First-principles data

We ran GAM on Sc12Ga2AlZn (space group Imm2) and found that its average DOS within approximately ±0.4 eV of the Fermi level is 1.322 states/eV per atom. When Va_Tm⁰ in TmNi₄In (space group F-43m) (supercell size: 24 atoms) is calculated with DFT (PBEsol) (remark: doubtful), the average DOS within approximately ±0.4 eV of the Fermi level is 1.829 states/eV per atom and the net μ_spin per cell is 5.645 μ_B. We ran vdW-DF-cx on RhPt₂CuAl₈ (space group P422) and found that its average DOS within approximately ±0.4 eV of the Fermi level is 0.412 states/eV per atom. When Pb_In (3-fold site) in Ba₃In₅ (space group P6₃/mmc) (substitution level 1/20) is calculated with r²SCAN+SOC, the average DOS within approximately ±0.4 eV of the Fermi level is 0.465 states/eV per atom. When SrMgCu2 (space group P63/mmc) is calculated with DFT (LDA), the average DOS within approximately ±0.4 eV of the Fermi level is 0.465 states/eV per atom. When a neutral Sn vacancy (site 2 of 2) in GeSiCSn (space group Pm) (32-atom cell) is calculated with HISS (remark: doubtful: the run may have ended in a false, metastable or unconverged electronic or spin state), the average DOS within approximately ±0.4 eV of the Fermi level is 0.186 states/eV per atom. We ran r²SCAN+SOC on Hg_Al (next to 5 Al and 6 Cu) in eta2-AlCu (substitution level 1/15) and found that its average DOS within approximately ±0.4 eV of the Fermi level is 0.191 states/eV per atom. When Pd_Ru in Ta₃Ru (space group Pm-3n) (substitution level 1/8) is calculated with vdW-DF3-opt2, the average DOS within approximately ±0.4 eV of the Fermi level is 0.641 states/eV per atom. We ran optB88-vdW on Baᵢ⁰ in BaCu₃S₃ (space group R-3) (supercell size: 28 atoms) and found that its average DOS within approximately ±0.4 eV of the Fermi level is 0.429 states/eV per atom. We ran DFT (PBEsol) on MnPdCoNi₅ (space group Amm2) and found that its average DOS within approximately ±0.4 eV of the Fermi level is 1.249 states/eV per atom, its spin polarization P close to the Fermi level is -38.37 %, its largest local spin magnetic moment μ_spin is 3.086 μ_B and its alloy formation enthalpy from the P-6m2 parent compounds MnPdNi₆ and MnPdCo₆ is -5.192 meV per atom. We ran DFT (r2SCAN) on a neutral Ba vacancy (12-fold site) in Ba2SrMg (space group P4mm) (32-atom cell) and found that its average DOS within approximately ±0.4 eV of the Fermi level is 1.281 states/eV per atom. When Sb_Nb in δ′-niobium nitride (space group P6₃/mmc) (substitution level 1/18) is calculated with optB86b-vdW, the average DOS within approximately ±0.4 eV of the Fermi level is 0.252 states/eV per atom. We ran DFT (r2SCAN) on Co_Ti in A15 Ti₃Au (substitution level 1/24) and found that its average DOS within approximately ±0.4 eV of the Fermi level is 0.936 states/eV per atom. When Pt_Au in Au₂Sn₃ (space group R-3c) (substitution level 1/12) is calculated with optB88-vdW, the average DOS within approximately ±0.4 eV of the Fermi level is 0.451 states/eV per atom. When Zr_Hf (site 2 of 3) in Hf₃Ti₄C₂N₅ (space group R3m) (doped with 16.7% zirconium) is calculated with MS1, the average DOS within approximately ±0.4 eV of the Fermi level is 0.322 states/eV per atom. When Sc₂Zr₆SO (space group Fm-3m) is calculated with MS-PBEl, the average DOS within approximately ±0.4 eV of the Fermi level is 0.729 states/eV per atom and the alloy formation enthalpy from the Pm-3m parent compounds ScZr₃O and ScZr₃S is -58.32 meV per atom.